Simulation summary

Calculations on LaY2O4 in Cmcm (-0.75% biaxial strain in the (001) plane) with HSE06 (remark: doubtful: the average over energy may be far from the value at the Fermi level itself, and can even change the other way) yield an electronic DOS in a window of about ±0.4 eV centered on the Fermi energy of 0.125 states/eV per atom.

With HSE06, we obtain for Y2Co4SiGe in Amm2, #38 (ISPIN = 1) an electronic DOS in a window of about ±0.4 eV centered on the Fermi energy of 0.372 states/eV per atom.